Computed values

Crystal & Symmetry & Method & Modulus of rigidity (Hill average) [GPa] & Hill-averaged Young's modulus [GPa] & Poisson's ratio (Voigt–Reuss–Hill average) \\
\hline
H$_2$AlI$_5$ & P1 & PET-OMat-S+D3(BJ) (machine-learned potential) & 5.88 & 14.15 & 0.204 \\